Formula & Space group & System & Functional & Remark & Result \\
\hline
TiW₄ (101) & I4/m & 8.6 Å thick & r2SCAN+SOC & - & mean density of states in a window of roughly ±0.2 eV centred on E_F 0.803 states/eV per atom \\
Ir₂CoGe₄ & C2/m & - & HISS+SOC & - & mean density of states in a window of roughly ±0.2 eV centred on E_F 0.298 states/eV per atom \\
SrMnNiAs₂ (100) & I4̄m2 & 4.0 Å thick & LDA & - & mean density of states in a window of roughly ±0.2 eV centred on E_F 0.227 states/eV per atom; spin polarization near the Fermi level 81.24 %; largest single-site spin moment (m_max) 3.256 Bohr magnetons \\
TiZn & P4/mmm & - & r2SCAN+rVV10 & - & mean density of states in a window of roughly ±0.2 eV centred on E_F 0.973 states/eV per atom; Fermi-surface average of v_F 3.173 10⁵ m/s \\
MgNi2Si2 & I4/mmm & (100) surface, 7.6 Å film & r2SCAN & - & mean density of states in a window of roughly ±0.2 eV centred on E_F 0.480 states/eV per atom \\
VMo (110) & Fd3̄m & 4.3 Å thick & v2-sregTM & - & mean density of states in a window of roughly ±0.2 eV centred on E_F 1.558 states/eV per atom \\
CrRh₈ & - & (100)-oriented film, t_film ≈ 8 Å, surface ∥ parent {110}_cubic, outermost Rh → Co & PBEsol & doubtful & mean density of states in a window of roughly ±0.2 eV centred on E_F 1.396 states/eV per atom; spin polarization near the Fermi level -23.27 %; largest single-site spin moment (m_max) 1.980 Bohr magnetons \\
YAuIn (101̄0) & P6̄2m & 13.2 Å thick & r2SCAN & - & mean density of states in a window of roughly ±0.2 eV centred on E_F 0.610 states/eV per atom \\
V₂Mo & I4/mmm & - & LDA & - & mean density of states in a window of roughly ±0.2 eV centred on E_F 1.187 states/eV per atom; Fermi-surface average of v_F 4.037 10⁵ m/s \\
MgTaGe (001) & P4/nmm & 14.0 Å thick & PBEsol & - & mean density of states in a window of roughly ±0.2 eV centred on E_F 0.579 states/eV per atom \\
Cu2SiSe4 & I-42m & (101) surface, 14.2 Å film & r2SCAN+SOC & - & mean density of states in a window of roughly ±0.2 eV centred on E_F 0.722 states/eV per atom \\
LaPdSn₂ (100) & Cmcm & 6.7 Å thick & HISS & - & mean density of states in a window of roughly ±0.2 eV centred on E_F 0.613 states/eV per atom \\